Simulation summary

With HSE06 ΔSCF on r²SCAN geometries, we obtain for a complex of a germanium dopant on a silicon site and a boron dopant on a silicon site (GeSi–BSi) in 4H-silicon carbide (4H polytype, charge -1, on the Si site with 4 C at 1.89 to 1.90 Å, atom: Ge with 4 C at 1.96 to 1.98 Å, part of the defect) (remark: such values missed their lab check) a core-level Ge 2p binding-energy shift (relative to Ge on Si's site at charge 0) of -0.51 eV.